Computed values

a-Al₂O₃ with a crystalline Zr₃TaC₄ metal gate, with 7 O/nm² at the interface; r2SCAN (remark: a learned potential made the glass; this method failed its lab check); effective work function (EWF) 3.980 eV
ZrN (100) (Fm3̄m) on a KI (100) (Fm3̄m) substrate; r2SCAN+rVV10; minimum interfacial distance 3.28 Å; interfacial dipole 0.60 eV
YZn₁₂/α-Ga₂O₃ (0001) Schottky junction; r2SCAN with HSE06 band edges (remark: this method failed its lab check); n-type Schottky barrier 0.56 eV; p-type Schottky barrier 4.06 eV
YCu₂/Si (001) Schottky junction; r2SCAN with HSE06 band edges (remark: this method failed its lab check); n-type Schottky barrier 0.17 eV; p-type Schottky barrier 0.95 eV